First-principles data

Compound & System & Functional & Remark & Computed largest gap near E$_F$ [eV] & expt. \\
\hline
wurtzstannite Cu$_2$Se$_4$SiZn & Bi replacing Se (BiSe) (site 3 of 3), 1 in 16 & DSH & doubtful & 1.018 & undoped Cu2Se4SiZn (wurtz-stannite, Pmn21): band gap 2.2 eV (300 K, indirect) \\